[HSE06 with spin–orbit coupling] AgTeSe₃ (C2/m, No. 12), conduction electrons: peak relaxation-time-normalized power factor at room temperature = 5.4 ×10¹⁰ W/(m K² s), peak relaxation-time-normalized power factor at 600 K = 16 ×10¹⁰ W/(m K² s), peak relaxation-time-normalized power factor at 900 K = 24 ×10¹⁰ W/(m K² s)
[HSE06 with spin–orbit coupling] AlPSe₂S₂ (P222, No. 16), conduction electrons: peak relaxation-time-normalized power factor at room temperature = 5.5 ×10¹⁰ W/(m K² s), peak relaxation-time-normalized power factor at 600 K = 14 ×10¹⁰ W/(m K² s), peak relaxation-time-normalized power factor at 900 K = 17 ×10¹⁰ W/(m K² s)
[r2SCAN with spin–orbit coupling] GeSeS (P21/c), electrons: peak relaxation-time-normalized power factor at room temperature = 6.9 ×10¹⁰ W/(m K² s), peak relaxation-time-normalized power factor at 600 K = 18 ×10¹⁰ W/(m K² s), peak relaxation-time-normalized power factor at 900 K = 31 ×10¹⁰ W/(m K² s)
[r2SCAN with spin–orbit coupling] tetragonal Ru₂Ge₃, conduction electrons (remark: The undoped crystal's own electrons and holes change the coefficient by 10 μV/K or more up to 10¹⁹ per cm³ at 600 K and up to 10²⁰ at 900 K, and the second set's often at heavier doping and lower temperature too. Those values, of which some even have their sign reversed, hang on the gap, and on giving electrons and holes the same relaxation time. HSE06 gives these bands a gap of 0.78 eV): peak relaxation-time-normalized power factor at room temperature = 14 ×10¹⁰ W/(m K² s), peak relaxation-time-normalized power factor at 600 K = 35 ×10¹⁰ W/(m K² s), peak relaxation-time-normalized power factor at 900 K = 50 ×10¹⁰ W/(m K² s)
[HSE06 with spin–orbit coupling] Ti₃O₈Se (P1, No. 1), hole transport: peak relaxation-time-normalized power factor at room temperature = 12 ×10¹⁰ W/(m K² s), peak relaxation-time-normalized power factor at 600 K = 17 ×10¹⁰ W/(m K² s), peak relaxation-time-normalized power factor at 900 K = 17 ×10¹⁰ W/(m K² s)
[r2SCAN with spin–orbit coupling] SrBiF7 (P21/m), holes (remark: The holes are so heavy that they may hop rather than move in bands, which the calculation assumes): peak relaxation-time-normalized power factor at room temperature = 7.7 ×10¹⁰ W/(m K² s), peak relaxation-time-normalized power factor at 600 K = 12 ×10¹⁰ W/(m K² s), peak relaxation-time-normalized power factor at 900 K = 12 ×10¹⁰ W/(m K² s)
[HSE06 with spin–orbit coupling] trihafnium tetranitride (C2/m, No. 12), conduction electrons: peak relaxation-time-normalized power factor at room temperature = 7.9 ×10¹⁰ W/(m K² s), peak relaxation-time-normalized power factor at 600 K = 18 ×10¹⁰ W/(m K² s), peak relaxation-time-normalized power factor at 900 K = 30 ×10¹⁰ W/(m K² s)
[HSE06 with spin–orbit coupling] La₂SrO₄ (Fd3̄m, No. 227), conduction electrons: maximum PF/τ at room temperature with a Seebeck coefficient of at least 100 μV/K in magnitude = 3.2 ×10¹⁰ W/(m K² s), maximum PF/τ at 600 K with a Seebeck coefficient of at least 100 μV/K in magnitude = 23 ×10¹⁰ W/(m K² s)
[HSE06 with spin–orbit coupling] PtSnSe4 (C2/m), electrons: maximum PF/τ at room temperature with a Seebeck coefficient of at least 100 μV/K in magnitude = 21 ×10¹⁰ W/(m K² s)
[HSE06 with spin–orbit coupling] sodium iodide (Fm3̄m, No. 225), conduction electrons: peak relaxation-time-normalized power factor at room temperature = 2.1 ×10¹⁰ W/(m K² s), peak relaxation-time-normalized power factor at 600 K = 5.9 ×10¹⁰ W/(m K² s), peak relaxation-time-normalized power factor at 900 K = 11 ×10¹⁰ W/(m K² s)
[r2SCAN with spin–orbit coupling] yttrium oxyorthogermanate (C2/c, No. 15), conduction electrons: peak relaxation-time-normalized power factor at room temperature = 2.9 ×10¹⁰ W/(m K² s), peak relaxation-time-normalized power factor at 600 K = 7.7 ×10¹⁰ W/(m K² s), peak relaxation-time-normalized power factor at 900 K = 14 ×10¹⁰ W/(m K² s)
[r2SCAN with spin–orbit coupling] HfO2 (Pca21), holes: peak relaxation-time-normalized power factor at room temperature = 14 ×10¹⁰ W/(m K² s), peak relaxation-time-normalized power factor at 600 K = 35 ×10¹⁰ W/(m K² s), peak relaxation-time-normalized power factor at 900 K = 48 ×10¹⁰ W/(m K² s)
[HSE06 with spin–orbit coupling] defect chalcopyrite Al₂HgS₄, hole transport: peak relaxation-time-normalized power factor at room temperature = 37 ×10¹⁰ W/(m K² s), peak relaxation-time-normalized power factor at 600 K = 44 ×10¹⁰ W/(m K² s), peak relaxation-time-normalized power factor at 900 K = 44 ×10¹⁰ W/(m K² s)
[HSE06 with spin–orbit coupling] SrLaAgTe2S (Cmcm), holes: maximum PF/τ at room temperature with a Seebeck coefficient of at least 100 μV/K in magnitude = 4.9 ×10¹⁰ W/(m K² s)
[HSE06 with spin–orbit coupling] NaSn₂P₃O₁₂ (R3̄, No. 148), conduction electrons: peak relaxation-time-normalized power factor at room temperature = 2.9 ×10¹⁰ W/(m K² s), peak relaxation-time-normalized power factor at 600 K = 8.1 ×10¹⁰ W/(m K² s), peak relaxation-time-normalized power factor at 900 K = 15 ×10¹⁰ W/(m K² s)
[r2SCAN with spin–orbit coupling] Sr2PtTeO6 (C2/m), electrons: peak relaxation-time-normalized power factor at room temperature = 14 ×10¹⁰ W/(m K² s), peak relaxation-time-normalized power factor at 600 K = 33 ×10¹⁰ W/(m K² s), peak relaxation-time-normalized power factor at 900 K = 47 ×10¹⁰ W/(m K² s)
[HSE06 with spin–orbit coupling] NiLa₄O₈ (Cmmm, No. 65), conduction electrons: peak relaxation-time-normalized power factor at room temperature = 9.4 ×10¹⁰ W/(m K² s), peak relaxation-time-normalized power factor at 600 K = 14 ×10¹⁰ W/(m K² s), peak relaxation-time-normalized power factor at 900 K = 14 ×10¹⁰ W/(m K² s)
[r2SCAN with spin–orbit coupling] Pb4Zr3TiO12 (I4mm), holes: peak relaxation-time-normalized power factor at room temperature = 7.1 ×10¹⁰ W/(m K² s), peak relaxation-time-normalized power factor at 600 K = 18 ×10¹⁰ W/(m K² s), peak relaxation-time-normalized power factor at 900 K = 31 ×10¹⁰ W/(m K² s)
[HSE06 with spin–orbit coupling] KZnAs (P63/mmc), holes: maximum PF/τ at room temperature with a Seebeck coefficient of at least 100 μV/K in magnitude = 4.4 ×10¹⁰ W/(m K² s), maximum PF/τ at 600 K with a Seebeck coefficient of at least 100 μV/K in magnitude = 26 ×10¹⁰ W/(m K² s)
[HSE06 with spin–orbit coupling] cubic TiS2 (Fd-3m), electrons: peak relaxation-time-normalized power factor at room temperature = 4.0 ×10¹⁰ W/(m K² s), peak relaxation-time-normalized power factor at 600 K = 11 ×10¹⁰ W/(m K² s), peak relaxation-time-normalized power factor at 900 K = 23 ×10¹⁰ W/(m K² s)
[HSE06 with spin–orbit coupling] BiLu₃O₃ (C2/m, No. 12), hole transport: peak relaxation-time-normalized power factor at room temperature = 19 ×10¹⁰ W/(m K² s), peak relaxation-time-normalized power factor at 600 K = 43 ×10¹⁰ W/(m K² s), peak relaxation-time-normalized power factor at 900 K = 66 ×10¹⁰ W/(m K² s)
[HSE06 with spin–orbit coupling] orthorhombic thallium monobromide, conduction electrons: peak relaxation-time-normalized power factor at room temperature = 8.5 ×10¹⁰ W/(m K² s), peak relaxation-time-normalized power factor at 600 K = 23 ×10¹⁰ W/(m K² s), peak relaxation-time-normalized power factor at 900 K = 41 ×10¹⁰ W/(m K² s)
[r2SCAN with spin–orbit coupling] SmNaTe₂ (R3̄m, No. 166), conduction electrons (remark: The undoped crystal's own electrons and holes change the coefficient by 10 μV/K or more up to 10¹⁸ per cm³ at 900 K, and the second set's often at heavier doping and lower temperature too. Those values hang on the gap, and on giving electrons and holes the same relaxation time. r2SCAN usually makes a gap too narrow. In the DFT code and without spin-orbit coupling, HSE06 gives these bands a gap of 1.72 eV): peak relaxation-time-normalized power factor at room temperature = 12 ×10¹⁰ W/(m K² s), peak relaxation-time-normalized power factor at 600 K = 33 ×10¹⁰ W/(m K² s), peak relaxation-time-normalized power factor at 900 K = 59 ×10¹⁰ W/(m K² s)
[r2SCAN with spin–orbit coupling] Bi₂Ca₂O₂S₃ (C2/m, No. 12), hole transport: maximum PF/τ at room temperature with a Seebeck coefficient of at least 100 μV/K in magnitude = 4.8 ×10¹⁰ W/(m K² s), maximum PF/τ at 600 K with a Seebeck coefficient of at least 100 μV/K in magnitude = 15 ×10¹⁰ W/(m K² s)
[r2SCAN with spin–orbit coupling] ZrBaN₂ (P4/nmm, No. 129), conduction electrons: peak relaxation-time-normalized power factor at room temperature = 6.8 ×10¹⁰ W/(m K² s), peak relaxation-time-normalized power factor at 600 K = 13 ×10¹⁰ W/(m K² s), peak relaxation-time-normalized power factor at 900 K = 21 ×10¹⁰ W/(m K² s)
[r2SCAN with spin–orbit coupling] scheelite-type silver(I) periodate, conduction electrons (remark: The undoped crystal's own electrons and holes change the coefficient by 10 μV/K or more up to 10¹⁹ per cm³ at 600 K and up to 10¹⁹ at 900 K, and the second set's often at heavier doping and lower temperature too. Those values hang on the gap, and on giving electrons and holes the same relaxation time. r2SCAN usually makes a gap too narrow. HSE06 gives these bands a gap of 1.62 eV): peak relaxation-time-normalized power factor at room temperature = 2.5 ×10¹⁰ W/(m K² s), peak relaxation-time-normalized power factor at 600 K = 6.8 ×10¹⁰ W/(m K² s), peak relaxation-time-normalized power factor at 900 K = 12 ×10¹⁰ W/(m K² s)
[HSE06 with spin–orbit coupling] half-Heusler BiPdSc, conduction electrons: peak relaxation-time-normalized power factor at room temperature = 23 ×10¹⁰ W/(m K² s), peak relaxation-time-normalized power factor at 600 K = 56 ×10¹⁰ W/(m K² s), peak relaxation-time-normalized power factor at 900 K = 93 ×10¹⁰ W/(m K² s)
[r2SCAN with spin–orbit coupling] low cristobalite (silicon(IV) oxide), conduction electrons: peak relaxation-time-normalized power factor at room temperature = 3.1 ×10¹⁰ W/(m K² s), peak relaxation-time-normalized power factor at 600 K = 8.6 ×10¹⁰ W/(m K² s), peak relaxation-time-normalized power factor at 900 K = 16 ×10¹⁰ W/(m K² s)
[HSE06 with spin–orbit coupling] calcium monophosphide (P6̄2m, No. 189), conduction electrons: maximum PF/τ at room temperature with a Seebeck coefficient of at least 100 μV/K in magnitude = 15 ×10¹⁰ W/(m K² s)
[HSE06 with spin–orbit coupling] AlGaLa₂O₆ (C2/m, No. 12), conduction electrons: maximum PF/τ at 900 K with a Seebeck coefficient of at least 100 μV/K in magnitude = 15 ×10¹⁰ W/(m K² s)
[r2SCAN with spin–orbit coupling] GaZn₂AgSe₄ (Pm, No. 6), conduction electrons (remark: The undoped crystal's own electrons and holes change the coefficient by 10 μV/K or more up to 10¹⁸ per cm³ at 300 K, up to 10¹⁹ at 600 K and up to 10¹⁹ at 900 K, and the second set's often at heavier doping and lower temperature too. Those values hang on the gap, and on giving electrons and holes the same relaxation time. r2SCAN usually makes a gap too narrow. HSE06 gives these bands a gap of 0.53 eV): peak relaxation-time-normalized power factor at room temperature = 1.0 ×10¹⁰ W/(m K² s), peak relaxation-time-normalized power factor at 600 K = 3.6 ×10¹⁰ W/(m K² s), peak relaxation-time-normalized power factor at 900 K = 8.2 ×10¹⁰ W/(m K² s)
[r2SCAN with spin–orbit coupling] Y2Ti2O7 (Cmc21), electrons: peak relaxation-time-normalized power factor at room temperature = 17 ×10¹⁰ W/(m K² s), peak relaxation-time-normalized power factor at 600 K = 24 ×10¹⁰ W/(m K² s), peak relaxation-time-normalized power factor at 900 K = 28 ×10¹⁰ W/(m K² s)